Q: What does r2SCAN give for tetragonal intermetallic V₁₄MoAu (#123)?
A: The mean Bader charge (V) is 0.22 e, the mean Bader charge (Mo) is -1.10 e and the mean Bader charge (Au) is -1.93 e.

Q: What does r²SCAN+U give for monoclinic barium silver iron fluoride BaAgFeF₇ (#9)?
A: The electron density of states mass is 19 m_e, the effective density of conduction states at 300 K is 2e+21 per cm³, the distance to the next conduction band of its spin is 0.00 eV, the hole density of states mass is 22 m_e, the effective density of valence states at 300 K is 2.6e+21 per cm³ and the distance to the next valence band of its spin is 0.00 eV.

Q: What does r2SCAN give for Mg2Pt2Zn3 (C2/m)?
A: The elastic constant (C46) is 4.4 GPa.

Q: What does r²SCAN+rVV10 give for triclinic C₇H₁₁NO₈Sr (#2)?
A: The mean Bader basin volume (Sr) is 16.5 Å³, the mean Bader basin volume (C) is 8.1 Å³, the mean Bader basin volume (O) is 16.6 Å³, the mean Bader basin volume (N) is 13.8 Å³ and the mean Bader basin volume (H) is 2.9 Å³.